DFT results

| Compound | Space group | System | Theory | net magnetic moment μ [μ_B/atom] |
|---|---|---|---|---|
| FeHgSb2 (iron mercury antimonide) | P-3m1, trigonal | - | PBEsol | 0.3 |
| MnFeS2O8 | Amm2, orthorhombic | 2/2 superlattice | LDA+U | 0.8 |